Calculated properties

* aqueous [Ga(CH₂N₅)(CH₃N₅)(OH)₂(H₂O)] complex, trigonal bipyramidal, singlet, ligand bound by 2 ring N, protonated at ring N; ligand, in any protonation state: 5-aminotetrazolate: ωB97M-V/SMD//B3LYP-D4 with no outer waters highest occupied molecular orbital (HOMO) energy -9.323 eV, orbital energy of the possibly diffuse LUMO 0.629 eV, continuum solvation energy -185.2 kJ mol⁻¹, magnitude of the dipole moment 9.69 D